DFT results

bare W(110) surface relative to amorphous HfO2 with 6.7 OH nm⁻², initial uptake of tetrakis(dimethylamido)hafnium after the inhibitor pyrrole (100 Pa; a layer with a one-molecule gap in each cell wherever it stays), precursor at 10 Pa by transition-state theory on rev-vdW-DF2//r2SCAN+rVV10 (no better than guessing on published processes) (remark: this method missed its lab check on sticking probabilities; first steps on ideal surfaces, not a film's selectivity; one patch of a glass that a learned potential made; this approach missed its lab check on selectivity; uptake on HfO2 is rough; uptake on W(110) may be too low) -> log10 of the W(110)/HfO2 uptake rate ratio at 150 °C -1.6